Simulation summary

transition-state theory on HSE06-D3(BJ)//r²SCAN+rVV10 with a CCSD(T) cluster correction predicts that the etch step (*O)3Si(SH) + HF(g) → (*O)3SiF + H2S(g) (HF replacing SH) on OH-terminated SiO2(101) (α-cristobalite, single silanols, 4.9 OH nm⁻²) (1.63 nm² cell) (remark: r2SCAN+rVV10 missed its lab check on barriers) has a log10(r/s⁻¹) for barrier crossing per vacant site from the gas at 1 Torr and 25 °C of -17.7, a log10(r/s⁻¹) for barrier crossing per vacant site from the gas at 1 Torr and 250 °C of -8.9, a log10(r/s⁻¹) for barrier crossing per vacant site from the gas at 1 Torr and 600 °C of -4.2, a log10 of the rate constant in s⁻¹ for reaction from the adsorbed state at 25 °C of -14.5, a log10 of the rate constant in s⁻¹ for reaction from the adsorbed state at 250 °C of -3.0 and a log10 of the rate constant in s⁻¹ for reaction from the adsorbed state at 600 °C of 3.2.
transition-state theory on HSE06-D3(BJ)//r²SCAN+rVV10 gives the reaction O-Hf(NEtMe)3* + H2O → O-Hf(NEtMe)2(OH)* + HNEtMe (co-reactant's ligand exchange; following O-H* + Hf(NEtMe)4 → O-Hf(NEtMe)3* + HNEtMe; the grafted Hf is bonded to two O and one OH of the surface) on hydroxylated monoclinic HfO2(001) with 7.6 bridging OH/nm² (1.06 nm² cell) (remark: r2SCAN+rVV10 missed its lab check on barriers; a higher saddle may lie on the way; the barrier may be largely the molecule's release from another site) a log10(rate/s⁻¹) per free site from the gas at 1 Torr, 200 °C of 1.7, a log10(rate/s⁻¹) per free site from the gas at 1 Torr, 300 °C of 1.7, a log10(rate/s⁻¹) per free site from the gas at 1 Torr, 400 °C of 1.8, a log10 of the rate constant in s⁻¹ from the adsorbed state at 100 °C of 1.5, a log10 of the rate constant in s⁻¹ from the adsorbed state at 200 °C of 3.9 and a log10 of the rate constant in s⁻¹ from the adsorbed state at 300 °C of 5.5.
transition-state theory on HSE06-D3(BJ)//r²SCAN+rVV10 gives the reaction SiH3Cl(g) → SiH3* + Cl* (dissociative adsorption) at two neighbouring rebonded atoms at a step's foot (bare Si and bare Si) on 2×1-reconstructed Si(001) with rebonded SB steps, otherwise H-terminated (4.73 nm² cell) (remark: r2SCAN+rVV10 missed its lab check on barriers) a log10(rate/s⁻¹) per free site from the gas at 1 Torr, 400 °C of 3.9, a log10(rate/s⁻¹) per free site from the gas at 1 Torr, 600 °C of 3.5, a log10(rate/s⁻¹) per free site from the gas at 1 Torr, 800 °C of 3.3, a log10(rate/s⁻¹) per free site from the gas at 1 Torr, 1000 °C of 3.3, a log10 of the rate constant in s⁻¹ from the adsorbed state at 400 °C of 10.7 and a log10 of the rate constant in s⁻¹ from the adsorbed state at 600 °C of 10.9.
transition-state theory on ωB97M-V//r²SCAN+rVV10 gives the reaction SiH4(g) + H* → SiH3* + H2(g) (exchange with a surface group; the molecule's Si atom gives one of its own H atoms to the leaving group, and takes the surface's) at a surface Si atom on Si0.5Ge0.5(001)-2×1 with H surface coverage, in-plane lattice constant fixed to that of Si (ε = −2.0%) (2.36 nm² cell) (remark: not checked against measurements; one random arrangement of the alloy) a log10(rate/s⁻¹) per free site from the gas at 1 Torr, 400 °C of -11.7, a log10(rate/s⁻¹) per free site from the gas at 1 Torr, 600 °C of -7.7, a log10(rate/s⁻¹) per free site from the gas at 1 Torr, 800 °C of -5.1, a log10(rate/s⁻¹) per free site from the gas at 1 Torr, 1000 °C of -3.3, a log10 of the rate constant in s⁻¹ from the adsorbed state at 400 °C of -4.8 and a log10 of the rate constant in s⁻¹ from the adsorbed state at 600 °C of -0.5.
transition-state theory on HSE06-D3(BJ)//r²SCAN+rVV10 gives the reaction SiH4(g) → SiH3* + H* (dissociative adsorption) at the two atoms of one dimer (bare Si and bare Si) on clean Si(001)-2×1, with one As atom just under the site (2.36 nm² cell) (remark: r2SCAN+rVV10 missed its lab check on barriers; its electronic state is in doubt) a log10(rate/s⁻¹) per free site from the gas at 1 Torr, 400 °C of 2.8, a log10(rate/s⁻¹) per free site from the gas at 1 Torr, 600 °C of 2.9, a log10(rate/s⁻¹) per free site from the gas at 1 Torr, 800 °C of 3.0, a log10(rate/s⁻¹) per free site from the gas at 1 Torr, 1000 °C of 3.0, a log10 of the rate constant in s⁻¹ from the adsorbed state at 400 °C of 9.2 and a log10 of the rate constant in s⁻¹ from the adsorbed state at 600 °C of 10.0.
transition-state theory on r²SCAN+rVV10 predicts that the reaction SiCl2(g) + H* → SiHCl2* (insertion in a surface bond) at a surface Ge atom on Ge(110):H (1.36 nm² cell) (remark: not checked against measurements) has a log10(rate/s⁻¹) per free site from the gas at 1 Torr, 300 °C of 0.7, a log10(rate/s⁻¹) per free site from the gas at 1 Torr, 400 °C of 0.8, a log10(rate/s⁻¹) per free site from the gas at 1 Torr, 500 °C of 1.0, a log10 of the rate constant in s⁻¹ from the adsorbed state at 300 °C of 6.8, a log10 of the rate constant in s⁻¹ from the adsorbed state at 400 °C of 7.6 and a log10 of the rate constant in s⁻¹ from the adsorbed state at 500 °C of 8.3.
transition-state theory on rev-vdW-DF2//r²SCAN+rVV10 gives the reaction SiHCl3(g) → SiCl3* + H* (dissociative adsorption) at two neighbouring top atoms (bare Si and bare Si) on otherwise H-covered 4H-SiC(0001) (0.98 nm² cell) (remark: r2SCAN+rVV10 missed its lab check on barriers; a barrierless path may exist; a spin crossing wasn't calculated; its electronic state is in doubt) a log10(rate/s⁻¹) per free site from the gas at 1 Torr, 1100 °C of 3.5, a log10(rate/s⁻¹) per free site from the gas at 1 Torr, 1350 °C of 3.4 and a log10(rate/s⁻¹) per free site from the gas at 1 Torr, 1600 °C of 3.4.
transition-state theory on HSE06-D3(BJ)//r²SCAN+rVV10 predicts that the etch step *AlF + *NH + HF(g) → *AlF-F + *NH-H (HF splitting its H-F bond over AlF and NH) on AlN(10-10), with one F on each top Al and one H on each top N (0.93 nm² cell) (remark: not checked against measurements) has a log10(r/s⁻¹) for barrier crossing per vacant site from the gas at 1 Torr and 25 °C of -20.1, a log10(r/s⁻¹) for barrier crossing per vacant site from the gas at 1 Torr and 250 °C of -10.5, a log10(r/s⁻¹) for barrier crossing per vacant site from the gas at 1 Torr and 600 °C of -5.4, a log10 of the rate constant in s⁻¹ for reaction from the adsorbed state at 25 °C of -17.7, a log10 of the rate constant in s⁻¹ for reaction from the adsorbed state at 250 °C of -5.1 and a log10 of the rate constant in s⁻¹ for reaction from the adsorbed state at 600 °C of 1.5.
transition-state theory on RPBE//r²SCAN+rVV10 gives the reaction O-H* + MoO2Cl2 → O-MoO2Cl* + HCl (first ligand exchange) on hydroxylated rutile-SnO2(110) carrying 4.7 terminal OH nm⁻² and 4.7 bridging OH nm⁻² (1.29 nm² cell) (remark: r2SCAN+rVV10 missed its lab check on barriers; sensitive to the slab's thickness) a log10(rate/s⁻¹) per free site from the gas at 1 Torr, 100 °C of -11.4, a log10(rate/s⁻¹) per free site from the gas at 1 Torr, 200 °C of -8.9, a log10(rate/s⁻¹) per free site from the gas at 1 Torr, 300 °C of -7.2 and a log10(rate/s⁻¹) per free site from the gas at 1 Torr, 400 °C of -6.0.
transition-state theory on RPBE//r²SCAN+rVV10 predicts that the ligand transfer F* + SiHCl(CH3)2 → Cl* + SiHF(CH3)2, which hands Cl to a top Al atom (originally bonded to 5 F) on α-AlF3(01-12) at its fivefold site (1.92 nm² cell) (remark: r2SCAN+rVV10 missed its lab check on barriers; the products lie above the transition state) has a log10(rate/s⁻¹) per free site, from the gas at 1 Torr and 150 °C of -9.5, a log10(rate/s⁻¹) per free site, from the gas at 1 Torr and 250 °C of -7.7 and a log10(rate/s⁻¹) per free site, from the gas at 1 Torr and 350 °C of -6.5.
transition-state theory on rev-vdW-DF2//r²SCAN+rVV10 gives the reaction SiH4(g) → SiH3* + H* (dissociative adsorption) at the two atoms of one dimer (bare Si and bare Si) on clean Si(001)-(2×1) with one Ga substituted at the closest like top-layer site that is not bonded to the reaction site (2.36 nm² cell) (remark: r2SCAN+rVV10 missed its lab check on barriers) a log10(rate/s⁻¹) per free site from the gas at 1 Torr, 400 °C of 2.3, a log10(rate/s⁻¹) per free site from the gas at 1 Torr, 600 °C of 2.4, a log10(rate/s⁻¹) per free site from the gas at 1 Torr, 800 °C of 2.6, a log10(rate/s⁻¹) per free site from the gas at 1 Torr, 1000 °C of 2.7, a log10 of the rate constant in s⁻¹ from the adsorbed state at 400 °C of 9.2 and a log10 of the rate constant in s⁻¹ from the adsorbed state at 600 °C of 9.9.
transition-state theory on ωB97M-V//r²SCAN+rVV10 gives the reaction H2(g) + Cl* → H* + HCl(g) (exchange with a surface group; the molecule's H atom bonds to the surface group's Cl atom, and the rest of the molecule stays on the surface) at a surface Ga atom at the trench's edge on otherwise clean GaAs(001)-β2(2×4) (a neighbouring As bears H, 2.55 nm² cell) (remark: not checked against measurements) a log10(rate/s⁻¹) per free site from the gas at 1 Torr, 400 °C of -7.7, a log10(rate/s⁻¹) per free site from the gas at 1 Torr, 550 °C of -5.6 and a log10(rate/s⁻¹) per free site from the gas at 1 Torr, 700 °C of -4.1.
transition-state theory on rev-vdW-DF2//r²SCAN+rVV10 predicts that the reaction O-Mg(C5H5)* + H2O → O-Mg(OH)* + CpH (co-reactant's ligand exchange; following O-H* + MgCp2 → O-Mg(C5H5)* + CpH; the grafted Mg is bonded to one O and one OH of the surface) on amorphous InGaZnO4 surface with an OH density of 6.9 nm⁻² (1.16 nm² cell) (remark: r2SCAN+rVV10 missed its lab check on barriers; one patch of a glass that a learned potential made; the products lie above the transition state) has a log10(rate/s⁻¹) per free site from the gas at 1 Torr, 400 °C of 4.8, a log10 of the rate constant in s⁻¹ from the adsorbed state at 100 °C of 7.3, a log10 of the rate constant in s⁻¹ from the adsorbed state at 200 °C of 8.5, a log10 of the rate constant in s⁻¹ from the adsorbed state at 300 °C of 9.3 and a log10 of the rate constant in s⁻¹ from the adsorbed state at 400 °C of 9.9.